tetragonal Ag₃Cd (#139) was studied in r2SCAN, where its energy of formation equals -0.1 eV/atom.
Within HSE06, as a correction to r2SCAN+rVV10, arsenopyrite FeAsS(001) surface (remark: about 0.4 eV more on a face of like energy) is found to have an ionisation energy by HSE06 of 5.52 eV and an electron affinity by HSE06 of 4.21 eV.
Within r2SCAN+rVV10, rhombohedral ThTcBr (#166) is found to have a net moment of 0.0 μB/atom.
Within r2SCAN+rVV10, rhombohedral SrCeN₂ (#166) is found to have a hole mass in the lightest direction of 0.99 mₑ, a hole mass in the heaviest direction of 1.26 mₑ, a distance from the holes' edge to the other spin's of 0.00 eV and a holes' distance to the next band at their edge of 0.06 eV.
Within r2SCAN, hexagonal La₇Ir₃ (#186) is found to have a volume of 30 Å³/atom.
tetragonal BaMg₂Ag₉ (#141) was studied in r2SCAN, where its shear modulus equals 21 GPa and its Young's modulus equals 57 GPa.
tetragonal Hf₂N(111) surface (#136) was studied in r2SCAN, where its adsorption energy of whole N2 in r2SCAN equals -3.38 eV.
Within r2SCANh, orthorhombic Pb₂TiO₄ (#62) is found to have a volume of 18 Å³/atom.
Within r2SCAN, the neutral V_N defect in cubic Ti₃NbN₄ (#221) (N-rich) is found to have a defect formation energy of 2.5 eV.
Within HSE06, monoclinic Bi₂MgSnO₆ (#14) is found to have a computed band gap of 4.0 eV.
Within HSE06, Mg5VO6 (C2/m) is found to have a computed least direct gap of 3.33 eV, a density of 3.94 g/cm³ and an energy above competing phases of 10 meV/atom.
Within r2SCAN, ZrCuSiAs-type LaZnAsO(103) surface (#129) (remark: may be polar) is found to have a surface energy of 0.9 J/m2.
tetragonal LiCu₂TaSe₄ (#111) was studied in DD-RSH-CAM with spin-orbit coupling, where its computed excess of the least direct gap over the band gap by DD-RSH-CAM equals 0.49 eV.
Within r2SCAN, rhombohedral Sr₆CdHf(BO₃)₆ (#148) is found to have an energy of formation of -3.0 eV/atom.
Within r2SCAN, tetragonal HfMn₄P₂ (#136) is found to have a bulk modulus of 129 GPa.
Interstitial Na in Zn3N2 (Ia-3) was studied in r2SCAN (remark: may include the filling of a band, with the framework broken), where its binding energy of one added Na atom equals -1.94 eV.
Within r2SCAN+rVV10, SrPbGeO4 (P212121) is found to have a net moment of 0.0 μB/atom.
tetragonal NaNd₅Se₈(110) surface (#82) was studied in r2SCAN+rVV10, where its surface energy equals 0.7 J/m2.
Within PBEsol, the (20-21) surface of ThAl3 (P63/mmc) is found to have a surface energy of 1.4 J/m2.
The (01-18) surface of CdInPS (R3m) was studied in band alignment in G0W0 (on r2SCAN's bands), where its ionisation energy by G0W0 at the most stable face equals 6.36 eV and its electron affinity by G0W0 equals 4.66 eV.
monoclinic DyWO₄ (#13) was studied in HSE06+D3 (remark: 4f levels left out), where its computed band gap equals 1.5 eV.
Within the study of a defect (r2SCAN, against HSE06's band edges), the Feᵢ defect in rhombohedral MgB₉N (#166) is found to have a defect's formation energy in mid-gap, under the growth that favours it of 4.38 eV and an interstitial's formation energy in mid-gap, from its element of 4.10 eV.
Within r2SCAN, Sr2Cu5Al5 (Cmmm) is found to have a net moment of 0.0 μB/atom.
Within HSE06, tetragonal Cu₂InAlS₄ (#82) is found to have a computed least direct gap of 2.11 eV, a density of 4.11 g/cm³ and an energy above competing phases of 3 meV/atom.
cubic Ta₃Hg₂N (#213) was studied in r2SCAN, where its bulk modulus equals 217 GPa.
Within r2SCAN, tetragonal Ta₂NbAu₂ (#139) is found to have an energy of formation of -0.2 eV/atom.
The neutral V_Cu defect in rhombohedral CuGePS (#160) (Cu-rich) was studied in r2SCAN, where its defect formation energy equals 0.9 eV.
Within r2SCAN, monoclinic Ba₁₆Sn₇GeO₃₂(201̄) surface (#12) is found to have an ionization energy of 3.7 eV.
Within r2SCAN, Gd2Mn3Cu9P7 (P-6) (remark: the magnetic order is undecided) is found to have a net moment of 0.4 μB/atom.
Within r2SCAN, TlCa2Pb2Te5 (I4/mmm) is found to have a net moment of 0.0 μB/atom.
iridarsenite (IrAs₂) was studied in r2SCAN, where its energy of the cheapest swap of two unlike atoms equals 5.14 eV.
The (001) surface of CuCrP2Se6 (C2) was studied in r2SCAN, where its ionization energy equals 5.2 eV.